Calculated properties

1. As dangling bond (backed by two Ga and one As) with added NH2 near the interface of Al2O3 on As-terminated GaAs(001), 1.2 Å into the GaAs from interface 2, the lower As-terminated (001) face of GaAs against Al2O3: HISS (remark: one site in one model; the site was built around H, so may be tight; a lower structure may be missing; the passivant also bonds to other atoms; not checked against measurements) E_bind (>0 = bound) relative to free NH₂•, charge -1 before and after 1.24 eV, Eb (positive = bound) vs. free NH₂ radical, EF = E_VBM of GaAs 2.61 eV, energy released on binding a free NH₂ radical, Fermi level at the middle of the GaAs band gap 1.80 eV, energy released on binding a free NH₂ radical, EF at the CBM of GaAs 1.35 eV
2. Si dangling bond (backed by two N and one O) with an added NH₂ near the Si₄O₅N₂/Si(001) interface, 4.1 Å into the amorphous Si4O5N2 from interface 1: HISS (remark: one site in one model; the site was built around H, so may be tight; a lower structure may be missing; the passivant also bonds to other atoms; not checked against measurements) E_bind (>0 = bound) relative to free NH₂•, charge 0 before and after 2.84 eV, Eb (positive = bound) vs. free NH₂ radical, EF = E_VBM of Si 2.79 eV, Eb (>0 bound, free NH₂ radical reference) at midgap EF of Si 2.84 eV, Eb relative to an isolated NH₂ radical (positive if bound), EF at the conduction-band minimum of Si 2.84 eV
3. an As dangling bond (backed by one Al, one Ga and one In) with added NH2 near the interface of Al2O3 on As-terminated In0.5Ga0.5As(001), 0.8 Å into the In0.5Ga0.5As from interface 2, the lower As-terminated (001) face of In0.5Ga0.5As against Al2O3: DFT (r2SCAN) (remark: one site in one model; the carrier is trapped on other atoms nearby; the site was built around H, so may be tight; a lower structure may be missing; the passivant also bonds to other atoms; not checked against measurements) E_bind (>0 = bound) relative to free NH₂•, charge 0 before and after 2.99 eV